atomic N adsorbed on bare TaC(100), coverage 0.78 per nm² | rev-vdW-DF2 | shortest bond length between an N atom of the adsorbate and an Ta atom of the surface: 2.17 angstrom
elementary step CH2CCHCC* → CH2CCH* + C2* over Al/Cu-terminated η2-CuAl(001) with lattice axes ordered b < c < a | rev-vdW-DF2 (remark: the surface itself rearranges) | carbon–carbon distance in the transition structure (bond being broken): 2.04 angstrom | imaginary frequency of the transition state (magnitude, rigid slab): 416 cm⁻¹ | Bader charge on the adsorbate in the transition state (net): -3.33 e | ΔZPE‡ (forward): -0.08 eV
an O vacancy near the interface of amorphous La2O3 on amorphous HfO2, 4.9 Å into the amorphous La2O3 from interface 1, at a site bonded to 4 La | TASK (remark: one site in one model; shallow levels aren't counted; the defect moves or rebonds away from this site; a lower structure may be missing) | lowest-formation-energy charge state with the Fermi level at the valence band edge of amorphous La2O3: 2 e | equilibrium defect charge in the n-type limit, EF = EC of amorphous La2O3: -2 e
clean AlSb(110), reaction GaCH3(g) → GaCH3* (adsorption of a growth species), 1.61 nm² cell | ωB97M-V//r2SCAN+rVV10 (remark: not checked against measurements) | energy change on adsorption ΔE: -1.53 eV
cubic Al3InAs4 (space group #215), Pt_i defect, atomically ordered alloy | DFT-HSE06 (remark: a lower state may be missing; this method missed its lab check) | most positive thermodynamically stable charge state: 1 e
the reaction HCl* → Cl* + H* on Ni-terminated δ-Ni2Si(100) (axes b < a < c) precovered with 5.7 Cl per nm², 1.05 nm² cell | optB88-vdW//rev-vdW-DF2 (remark: the same calculation in rev-vdW-DF2 missed its lab check on clean surfaces' barriers; the clean surface's value is doubtful) | change in apparent activation energy relative to the clean surface, both measured from the gas phase: 0.04 eV
bare GaAs(110), Al atom (bonded to O and 2 C, and to As of the surface) of intact adsorbed AlMe2(OiPr), coverage 0.74 per nm² | r2SCAN on r2SCAN+rVV10 geometries | atoms-in-molecules (AIM) charge on Al in the ground state: 2.29 e | Bader charge on Al in the core-hole state, including the charge of the hole: 2.17 e | increase in the adsorbate's Bader electron population with the core hole (an overestimate of the charge transfer): 0.55
6-atom Nb cluster on the bare GaN(10-10) surface, non-reacted adsorption configuration | r2SCAN+rVV10 (remark: this method missed its lab check; a larger cell may hold a lower, longer shape; rests on an intact structure that is metastable against reacting with the surface; the program warned about an electronic state; the flat form isn't level) | heaped or upright minus flat-lying energy difference: 0.61 eV
bare rutile TiO2(110), recoil ejection of O from the surface, kick along the outward normal to the O atom, which has 3 O-Ti bonds to the surface and lies 1.11 Å below the highest atom, 1.15 nm² cell at 0 K | DFT-r2SCAN | mean d_O-Ti to the surface prior to the kick: 1.97 angstrom | QTAIM charge of the kicked O atom prior to the kick: -1.17 e | mean Bader charge ⟨q_Ti⟩ of its bonding partners before the recoil: 2.24 e
Ru(0001) bearing 4.0 terrace O per nm², etch step *RuO3 + *O → RuO4(g) (the Ru is an adatom, and takes O from the terrace), simulation cell with a 1.01 nm² cross-section parallel to the surface | r2SCAN+rVV10 (remark: not checked against measurements; other bonds change too) | energy change of reaction through to fully separated products: 5.16 eV | surface reaction energy before product desorption: 0.68 eV | reaction energy of the product desorption step: 4.48 eV | product desorption energy, starting from its lowest-energy adsorption mode found: 4.58 eV
hafnon (HfSiO4), P_Si–Y_Hf complex, q = 0 | DFT-r2SCAN (remark: such values missed their lab check) | initial-state chemical shift of the O 1s binding energy with respect to the defect-free host, averaged over 2 atoms located 4.5 Å from the center of the defect: 0.07 eV
H-covered Ge(111), reaction GaCH3(g) + H* → GaH(CH3)* (insertion in a surface bond) at a surface Ge atom, 1.25 nm² cell | r2SCAN+rVV10 | d(Ga–Ge) at the TS (bond formed): 3.45 angstrom | d(Ga–H) at the TS (bond formed): 1.68 angstrom | transition-state interatomic distance of the Ge–H bond broken in the reaction: 1.97 angstrom | lower bound on ν‡ (imaginary mode, absolute value): 191 cm⁻¹
amorphous Ga-Zn mixed oxide with a molar Ga-to-Zn ratio of 1:2, Zn atom (bonded to 3 O and 1 H; to 4 O without the defect; 1.65 Å from the defect) at an O vacancy holding one H (charge -1; as H on metal; the missing O was bonded to 1 Ga and 3 Zn; nearest metals Ga at 1.7 Å, Zn at 1.9 Å, Zn at 2.1 Å, Zn at 2.3 Å and Ga at 3.5 Å) | DFT-r2SCAN (remark: such values missed their lab check; a learned potential made the glass; metals trap two of the electrons, and in HSE06 such forms are almost never as stable as charge +1) | ⁶⁷Zn quadrupolar coupling constant C_Q: 14.0 MHz | electric-field-gradient (EFG) asymmetry η: 0.13
hexagonal TaB2 (space group #191), Rh diffusing by the vacancy mechanism, substituting for Ta, as a complex with a vacant Ta site | PBEsol on r2SCAN geometries (remark: not checked against measurements) | binding energy of the solute–vacancy pair (positive values mean binding): -0.03 eV
4H-SiC, Se_C defect, 4H polytype, charge +2, on the C site with 4 Si at 1.89 Å, atom: C with 4 Si at 1.84 to 1.90 Å, 3.2 Å from the defect | HSE06 ΔSCF on r2SCAN geometries (remark: such values missed their lab check) | C 1s core-level shift relative to the same site in the perfect crystal: 0.92 eV | C 1s core-level binding energy shift relative to the average over C sites in the perfect crystal: 0.89 eV
one NO molecule on free-standing graphene with a six-atom hole (one ring) whose 6 rim atoms are replaced by O, in its physisorption well on the way in | r2SCAN+rVV10 | perpendicular distance d of the centre of mass from the sheet's central plane: 2.76 angstrom | in-plane c.m. offset from the middle of the defect: 2.91 angstrom | angle between the line from the molecule's N to its O and the normal that points away from the sheet: 80 degrees | sum of the net atomic Bader charges in the molecule: -0.08 e | minimum molecule–sheet distance d(N_mol–C_sheet): 2.74 angstrom | nitrogen-oxygen bond length in the molecule: 1.165 angstrom
elementary step cyclo[C(CH2CH3)CH2CH2CH2CH2]_ads → cyclo[C(CH2CH3)CH2CH2CH2CH]_ads + H_ads at the Al-terminated NiAl(100) surface | harmonic transition-state theory on RPBE//rev-vdW-DF2 | 200 °C forward rate constant, log10(k/s⁻¹): 4.1 | 300 °C forward rate constant, log10(k/s⁻¹): 5.8 | 400 °C forward rate constant, log10(k/s⁻¹): 7.0 | lg(k_rev/s⁻¹) at 300 °C, site-normalised, unit coverages: 1.4
second activated complex formed as HF breaks the Si–N bond of Si(OH)3–NH2 (a cluster mimicking silicon nitride) in aqueous medium, 1 further explicit water, etchant at 1 mol/L, associative path; at this point: Si-N breaks | B3LYP-D4/C-PCM | Si–N distance to the leaving group: 2.745 angstrom | magnitude of the imaginary vibrational frequency: 68 cm⁻¹
HCOO coadsorbed with acac on Rh(211) (acac preadsorbed at 1.7 nm⁻²), 1.78 nm² cell, acac: acetylacetonate | optB88-vdW//rev-vdW-DF2 (remark: the same calculation in rev-vdW-DF2 missed its lab check on clean surfaces; the clean surface's cell may differ in width) | change in E_ads with respect to the pristine surface (positive = less strongly bound): -0.02 eV
Ta at the Σ5 (310)[001] symmetric tilt grain boundary in fcc Ir, one solute atom per 0.94 nm² | DFT-PBEsol (remark: only its sign in r2SCAN was checked against measurements) | ΔW_sep per solute atom (Rice-Wang), solute at the most stable site of either fracture surface, negative for embrittlement: 0.04 eV
Ge at the Rh(111)/β-Si3N4(0001) coincidence interface, areal solute density 1/1.56 nm⁻², commensurate 25:3 surface cells, θ = 30°, ε(Si3N4) = 2%, 2% | DFT-r2SCAN (remark: this method missed its lab check; an idealized interface, with no sites tried inside the Si3N4; the host has moments that may be an artifact; the fracture surfaces are metastable; includes a transfer of charge that parted faces wouldn't have) | free-surface minus interface segregation energy per solute atom (Rice-Wang, negative = embrittling), with the solute on the Si3N4 fracture surface: 1.71 eV | change in work of separation per unit area, solute on the Si3N4 fracture surface: 0.18 J/m2
O at an interstitial site near the interface between (11-20)-oriented 4H-SiC and its SiO2 overlayer, 0.8 Å deep in a-SiO2 from interface 1, 2 Si bonded in charge state +1, 2 Si bonded in charge state -2, EF = VBM of 4H-SiC, O2-molecule chemical potential | DFT-HSE06 (remark: one site in one model; its rebonding leaves an atom further out short of a bond; the defect moves or rebonds away from this site; its depth differs with its charge; not checked against measurements) | formation energy (q = -1): 1.33 eV
InGaZnO4 (amorphous, low density, 4.75 g/cm³), O atom (neighbours Ga at 1.83 Å (which has 4 O), Zn at 2.00 Å (4 O), In at 2.06 Å (5 O)), defect-free quenched configuration #7, spectral broadening 1 eV, measured ZnO peak used as the energy calibration standard | LAK with a full core hole on r2SCAN geometries (remark: not checked against measurements; a learned potential made the glass) | O K-edge XANES peak cross-section (only peak): 1.17 Mb
sinoite (Si2N2O), F_O–P_Si complex, lowest-energy configuration for each charge state | DFT-r2SCAN (remark: not checked against measurements) | relaxation volume in charge state 0: 9.4 Å^3 | dE_f/dε for biaxial strain in the (001) plane, tension positive, q = 0: -170 meV/% | slope of defect formation energy vs. axial tensile strain, uniaxial stress in the [100] direction, q = 0: -40 meV/%